Calculated properties

Crystal, Symmetry, Case, Functional, Remark, Result
3C-SiC, F-43m, "interstitial C, in its lowest form at each charge", DD-r2SCAN, not checked against measurements, "(2+/+) thermodynamic transition level above the valence band edge 1.11 eV; d(ET − EV)/dp, +2/+1 level 4 meV/GPa; ∂(E_CBM − ε(+2/+1))/∂P -6 meV/GPa"
cuprite copper(I) oxide, -, substitutional Ta on the Cu site (Ta_Cu), G₀W₀@r2SCAN + r2SCAN relaxation energies, "spin-orbit coupling matters here, and is left out; less sure for a partly filled d or f shell; a charge may not be stable; not converged with the cell's size; not checked against measurements", (-/2-) thermodynamic transition level above the valence band edge 1.84 eV